According to r²SCAN, Sr3AgBiO6 (space group R-3c) has a mean Bader effective charge QB of Ag of 0.52 e, a mean Bader effective charge QB of Sr of 1.61 e, a mean Bader effective charge QB of Bi of 2.49 e and a mean Bader effective charge QB of O of -1.31 e.
At the r2SCAN shifted to the HSE06 gap level, monoclinic Ho(SO4)(OH) (space group P2_1/c, No. 14) (remark: 4f levels left out) shows a threshold energy for direct absorption of 1 per micrometer of 7.91 eV, a computed onset–gap separation (E_onset − E_gap) of 0.22 eV, a threshold energy for direct absorption of 10 per micrometer of 8.14 eV, an α_direct at λ = 589 nm of 0.00 per μm and a maximum theoretical PV efficiency for a 0.5-micrometer-thick absorber (direct absorption only) of 0.0 %.
According to r2SCAN+rVV10 shifted to the HSE06 gap, Sr5Ga2As6 (space group Pbam) has a computed onset–gap separation (E_onset − E_gap) of 0.66 eV, a threshold energy for direct absorption of 10 per micrometer of 2.03 eV, an α_direct at λ = 589 nm of 14 per μm and a maximum theoretical PV efficiency for a 0.5-micrometer-thick absorber (direct absorption only) of 11.5 %.
At the r²SCAN level, rhombohedral Mg3Rh2Sn2 (space group R-3m, No. 166) shows an electronic density of states at the Fermi level N(EF) of 0.32 per eV per atom.
At the r²SCAN level, SmPd2Al3 (space group P6/mmm) shows a ΔEf of -0.90 eV atom⁻¹.
According to r2SCAN+rVV10, C20H13Br2P (space group P-1) has an effective hole mass along a direction 6 degrees from the crystallographic b axis of 5.0 mₑ, an effective mass of holes at 19° to the bc-plane normal of 19 mₑ and a valence-band hole effective mass at an angle of 8° to the reciprocal axis c* of 27 mₑ.
At the r²SCAN level, orthorhombic CuSnVS4 (space group Imma, No. 74) shows a mean atoms-in-molecules (AIM) basin volume for Cu of 14.3 Å3, a mean atoms-in-molecules (AIM) basin volume for Sn of 14.5 Å3, a mean atoms-in-molecules (AIM) basin volume for V of 9.9 Å3 and a mean atoms-in-molecules (AIM) basin volume for S of 23.7 Å3.
At the r²SCAN level, trigonal Hf10Sn7 (space group P-31m, No. 162) shows an average imaginary part of the interband relative permittivity (800–2500 nm) of 30.
At the r²SCAN level, HgZn(SeCN)4 (space group I-4) shows a shortest C–N distance of 1.16 Å, a shortest C–Se distance of 1.79 Å, a shortest Zn–N distance of 1.94 Å and a shortest Hg–Se distance of 2.70 Å.
At the r²SCAN level, tetragonal ScTi2Zn3 (space group P4/mmm, No. 123) shows a Ti quadrupolar coupling constant CQ (absolute value) of 3.42 MHz and a highest-frequency Ti NQR line of 0.730 MHz.
According to r²SCAN, Mn3Fe2 (space group P4132) has a magnetic moment at the Fe site of 2.35 μ_B.
According to r²SCAN, Sc2Ni2Si3 (space group Cmcm) has a CIE 1976 lightness of 77, a CIELAB red-green coordinate a* of -2, a CIE b* of 6 and a metric chroma C*ab of 7.